Simulation summary

According to LAK on r2SCAN geometries, an O atom (bonded to 3 In at 2.07 to 2.14 Å) in amorphous oxide of In and Ga in the atomic ratio 3:1 (defect-free, melt-quenched sample 3) (remark: such values missed their lab check; a learned potential made the glass) has a quadrupole coupling C_Q of ¹⁷O of 3.79 MHz.

At the PBEsol level, wurtzite-type Al0.75Sc0.25N with gallium substituted on 16.7% of the cation sites ((0001) film, in-plane biaxial strain +2%, a single quasi-random Al28Sc12Ga8N48 configuration, best (lowest) unconstrained path found for reversing P in 48 f.u.) (remark: not checked against measurements) shows a switching barrier of 60.5 meV per formula unit.

At the RPBE on r2SCAN geometries level, a Cu_{Hf} center in Hf (P63/mmc) (remark: not checked against measurements) shows a solution energy (against bulk Cu) of 0.51 eV.

According to DD-r2SCAN, a vacancy of O in HfSiO4 (I41/amd) (net spin 0 μB at charge -2 and 1 μB at charge -3) (remark: the spin is unsure; a lower electronic state was found) has a transition level above valence band (-2/-3) of 7.51 eV and a transition level below conduction band (-2/-3) of 1.08 eV.

According to r2SCAN+rVV10, Hf0.5Zr0.5O2:Mg (Pca2₁, 3.12% cation-site substitution, 1.56% of O sites vacant for charge balance) ((001)-oriented film, ε = +2% (biaxial), one Zr16Hf15MgO63 special quasirandom structure, monodomain, x1 along the long cell axis, x3 along P referenced to fluorite) (remark: not checked against measurements) has a piezoelectric constant d33,f of a clamped film (along its normal) of -5.59 pm/V.

At the r2SCAN level, wurtzite AlN with Mg on 8.33% of the cation sites and Si on 8.33% of the cation sites ((0001) film at -2% biaxial strain, one quasi-random Al40Mg4Si4N48 cell) (remark: the same calculation in r2SCAN+rVV10 missed its lab check) shows an optical permittivity perpendicular to c of 4.15 and an optical permittivity along c of 4.40.

At the HSE06 level, Fe on Si's site in α-quartz SiO2 (P3221) (charge -2, spin 2, about C2 symmetry, nucleus: Fe with 4 O at 1.95 Å, part of the defect and with the most spin) shows a net spin on the atom (in its Voronoi cell) of 3.699 electrons, a net s spin on the atom (in its PAW sphere) of 0.016 electrons, a net p spin on the atom (in its PAW sphere) of 0.046 electrons and a net d spin on the atom (in its PAW sphere) of 3.569 electrons.

At the HSE06 on r2SCAN geometries level, a Zn atom (bonded to 4 O; 2.89 Å from the defect) at interstitial H (charge -1; as a hydroxyl; nearest metals Ga at 2.4 Å, In at 2.8 Å, In at 2.8 Å, Ga at 2.9 Å and Zn at 2.9 Å) in reduced-density amorphous InGaZnO4 (ρ = 5.53 g cm⁻³) (remark: such values missed their lab check; a learned potential made the glass; it may ionize in a larger cell; metals trap two of the electrons, and in HSE06 such forms are almost never as stable as charge +1; includes a lasting rearrangement of the glass; the sign means little, as η is near 1) shows a quadrupole coupling C_Q of ⁶⁷Zn of 19.0 MHz.

According to PBE0-D3(BJ)/SMD//B3LYP-D4 with 12 explicit outer waters, the formation of [BOF2(OH)]²⁻(aq) and H⁺(aq) from [BF2(OH)2]⁻(aq) (remark: the same calculation in ωB97M-V/SMD missed its lab check; the method's mean absolute error on like measurements is 2.2 log units) has a pKa at 25 °C of 15.9.

According to PBEsol + Landauer transport, Co at the Σ5 (310)[001] symmetric tilt grain boundary of Rh (fcc) (sitting substitutionally on Rh positions, solute excess counted as 4.38 solute atoms per nm²) (remark: the same calculation in r2SCAN missed its lab check on pure metals' clean boundaries; the solute changed the boundary's structure; the functionals differ widely on the added resistance; what a magnetic solute adds depends strongly on the functional; may not be converged) has a specific resistance added to the clean boundary's of -0.035 fΩ m², a specific resistance of 0.508 fΩ m², a mean electron reflection probability of 54.4 % and a Landauer conductance per area of 1.071 ×10¹⁵ S/m².

According to transition-state theory on rev-vdW-DF2//r2SCAN+rVV10, tetraisopropoxohafnium adsorbed on a full inhibitor layer of aniline (bound by aniline → C6H6N* + ½ H2; 2.0 per nm²) on bare W(110) (1.48 nm² cell, gas at 10 Pa) (remark: not checked against measurements; with estimated vibrations) has a log10 of the equilibrium fractional coverage by the intact molecule, ignoring reactions (250 °C) of -2.9.

At the r2SCAN+rVV10 level, the reaction SiCl4 → SiCl3* + Cl* (opening one of the surface's Si-Si bonds) on H-capped silicon (100)-(2×1) surface, one H on each atom of the dimers (supercell area of 1.18 nm²) (remark: this method missed its lab check on barriers; other bonds change too) shows an activation barrier (from the adsorbed state) of 2.11 eV and a transition-state energy (relative to the separated reactants) of 1.81 eV.

According to rev-vdW-DF2, the Mo(110) surface reaction Mo(acac)3* + O* → Mo(CH3C(O)CC(CH3)O)(acac)2* + OH* (acac: acetylacetonate) (remark: the barrier may be too low, as DFT didn't follow the whole path) has a C-H distance in the transition state (breaking bond) of 1.63 Å, a H-O distance in the transition state (forming bond) of 1.10 Å, a magnitude of the transition state's imaginary frequency (rigid slab) of 340 cm-1, a net Bader charge on the adsorbate in the transition state of -3.40 e and a zero-point correction to the forward barrier of -0.12 eV.

According to LAK + Boltzmann transport with a constant mean free path, Nb2AlC MAX phase (P63/mmc) (r2SCAN structure) (remark: not checked against measurements) has a transverse orbital magnetoresistance Δρ/ρ (averaged over three axes, with field times mean free path at 100 T nm) of 0.73 %, a transverse orbital magnetoresistance Δρ/ρ (averaged over three axes, with field times mean free path at 1000 T nm) of 28 %, a longitudinal orbital magnetoresistance Δρ/ρ (averaged over three axes, with field times mean free path at 100 T nm) of 0.39 % and a longitudinal orbital magnetoresistance Δρ/ρ (averaged over three axes, with field times mean free path at 1000 T nm) of 11 %.

At the HSE06 (partly with r2SCAN force constants) + T-matrix and Boltzmann transport level, Be on C's site in 3C-SiC (F-43m) (neutral, 2 unpaired electrons, 1e20 defects/cm³) (remark: the same calculation in r2SCAN missed its lab check; leaves out scattering by the defect's spin or reorientation; may not be converged in the phonon mesh; from a small supercell, whose images affect the defect strongly) shows a lattice thermal conductivity at 200 K of 234 W/(m K), a lattice thermal conductivity at 400 K of 145 W/(m K) and a lattice thermal conductivity at 600 K of 108 W/(m K).

At the r2SCAN level, Ru (P63/mmc) (uniaxial tension along [2-1-10] superimposed on a constant hydrostatic pressure of 4 GPa, other stress components relaxed, stress and strain relative to the hydrostatic state) shows a transverse strain (along [0001], at 1% tensile strain) of -0.2 %, a transverse strain (along [0001], at 2.5% tensile strain) of -0.5 %, a transverse strain (along [0001], at 5% tensile strain) of -1.0 %, a transverse strain (along [0001], at 7.5% tensile strain) of -1.6 %, a transverse strain (along [0001], at 10% tensile strain) of -2.2 % and a transverse strain (along [0001], at 12.5% tensile strain) of -2.9 %.